Computed values

| formula | case | functional | interatomic separation r(H-Ge) for the 2 Ge atoms closest to H [Å] | distance from H to each of its 3rd to 8th closest Ge neighbors [Å] |
|---|---|---|---|---|
| diamond-cubic Ge | interstitial H atom (Hᵢ), charge +1 | PBEsol | 1.67 | 3.20 |